First-principles data

Compound & Space group & System & Theory & Remark & Workfunction [eV] \\
\hline
Ti$_3$V$_2$C$_5$ & - & slab cut parallel to the (010) plane, approximately 8 Å thick & DFT (PBEsol) & - & 4.25 \\
Ga4AlAsSb4 & Cm & (010) surface, 6.4 Å film & DFT (PBEsol) & - & 4.78 \\
Ag$_4$Al$_3$ & R3m, rhombohedral & (11-20) surface, 7.3 Å thick & DFT (PBEsol) & - & 4.32 \\
SrMgPd$_2$Ga & I-4m2, tetragonal & (100) surface, 8.4 Å thick & mBEEF & - & 3.63 \\
ScZr$_2$N$_3$ & - & slab cut parallel to the (10-10) plane, around 11 Å thick, {211} surface in the parent cubic setting, substitutional C on the outermost N sites & DFT (PBEsol) & - & 3.91 \\
HfTaC$_2$ & P4/nmm, tetragonal & (001) surface, 9.0 Å thick & optB88-vdW & - & 3.60 \\
MgIr8 & I4/mmm & (100) surface, 8.2 Å film & r2SCAN meta-GGA & - & 4.81 \\
HfZr3N4 & P4/mmm & (110) surface, 6.8 Å film & r²SCAN+SOC & - & 2.12 \\
Sc$_4$Zr$_5$ & I4/mmm, tetragonal & (101) surface, 8.1 Å thick & DFT (PBEsol) & - & 3.38 \\
FeIr$_2$Rh & I-4m2, tetragonal & (100) surface, 3.8 Å thick & optB88-vdW & - & 4.63 \\
Ag$_8$Al & I4/mmm, tetragonal & (100) surface, 4.3 Å thick & r2SCAN meta-GGA & doubtful & 4.15 \\
Ca2PdAu & Fm-3m & (110) surface, 7.5 Å film & r2SCAN meta-GGA & - & 2.97 \\
CrB-type SrGe & Cmcm & (001) surface, 6.2 Å film & HSE06 hybrid DFT & - & 3.01 \\
Sr3In2Sn2 & Immm & (100) surface, 11.4 Å film & r2SCAN meta-GGA & - & 3.73 \\
WIr$_3$ & - & slab cut parallel to the (100) plane, film thickness ca. 9 Å, {0001} surface in the underlying hexagonal setting, Rh substitution at the outermost Ir positions & HISS & - & 5.19 \\
CaNbRh$_2$ & P4/mmm, tetragonal & (110) surface, 8.9 Å thick & rev-vdW-DF2 & - & 3.75 \\